| Crystal | Symmetry | Functional | Theoretical density [g/cm3] | Mean NN distance [Å] | a [Å] | b [Å] | Cell length c [Å] | Average distance from the Nb site to its 10 nearest neighbors [Å] | observed |
|---|---|---|---|---|---|---|---|---|---|
| NbSi$_{2}$ | Cmcm, orthorhombic | DFT (r2SCAN) | 5.495 | 2.516 | 3.542 | 14.26 | 3.568 | 2.712 | NbSi2 (C40, P6222): density 5.54 g/cm³ |